1. CaPt₃O₆ (calcium platinum oxide) [#65], gap: HSE06, wavelength: 203, period: 100, width: 30, height: 150: Meep, on r2SCAN with the gap of HSE06 wire grid's extinction ratio at 203 nm 38.9 dB, wire grid's transmittance at 203 nm 31 %